Computed values

At the BEEF-vdW level, La₂CoIrGe₂ (space group #115) (remark: doubtful: it includes the strain energy of another functional's geometry) shows a mixing enthalpy with respect to P4/nmm LaCoGe and P4/nmm LaIrGe of 8.724 meV per atom.